First-principles data

Q: What does DFT (LDA) give for YScV₂O₈ [No. 82]?
A: The energy of mixing from ScVO4 and YVO4 in the I41/a structure is 11.77 meV/atom.

Q: What does DFT-HSE06 give for MgZrRu4 [F-43m] (on the lattice of MgZrCo4)?
A: The calculated band gap is 0.00 eV.

Task: estimate the DFT-HSE06 result for CdPb₃Te₄ [No. 25].
Answer: formation energy -0.44 eV per atom

Task: estimate the PET-OMat-S (machine-learned potential) result for Ba₂Rh [No. 225].
Answer: formation energy -0.11 eV per atom

Q: What does DFT-PBEsol give for TaNb₂Ti₂N₅ [No. 156] (fixed TaNb₂V₂N₅ cell)?
A: The phonon-limited resistivity at 300 K is 28.6 μΩ cm.

Q: What does r²SCAN+D3(BJ)-ATM give for GaPSSe₃ [No. 1]?
A: The mean electronic relative permittivity is 6.064 and the long-wavelength refractive index (mean over directions) is 2.463.

Task: estimate the MACE-MPA-0 (machine-learned potential) result for RhNiCd2 [P4/mmm] (remark: doubtful: it relaxed to a cell whose proportions differ from the given one's by over 8%).
Answer: formation energy -0.02 eV per atom

Q: What does LDA+SOC give for VCoSi [No. 186]?
A: The density of states within about 0.2 eV of the Fermi level is 0.325 states/eV per atom.

Task: estimate the DFT-r2SCAN result for Pb₄C₃Ge [No. 121].
Answer: volume 21.6 Å³ per atom

Q: What does DFT-HSE06 give for AgAl₃As₂Se₂ [No. 115]?
A: The calculated band gap is 2.06 eV.

Q: What does DFT-PBEsol give for LaYBi₂ [No. 166]?
A: The lowest optical phonon at the zone centre (negative if imaginary) is 84.68 cm⁻¹.

Q: What does optB88-vdW give for Sc₅Ga₃N₈ [No. 99] (remark: doubtful: it includes the strain energy of another functional's geometry)?
A: The formation energy is -1.38 eV per atom.

Q: What does DFT (LDA) give for BaMgSe₂ [No. 194]?
A: The calculated smallest direct gap is 1.476 eV.

Task: estimate the PBEsol on HSE06 bands + SOC result for BeGeN2 [I-42d].
Answer: electron mobility at 300 K (mean over directions) 611.0 cm²/(V s), electron mobility at 300 K (in the basal plane) 560.3 cm²/(V s), electron mobility at 300 K (along c) 712.5 cm²/(V s), hole mobility at 300 K (mean over directions) 120.0 cm²/(V s) and hole mobility at 300 K (in the basal plane) 127.7 cm²/(V s)

Task: estimate the DFT-HSE06 result for Mg₃La [No. 221].
Answer: lowest optical phonon at the zone centre (negative if imaginary) 124.1 cm⁻¹

Task: estimate the DFT-r2SCAN result for LuAlTa₂O₈ [No. 44] (fixed ScAlTa₂O₈ cell).
Answer: calculated band gap 3.32 eV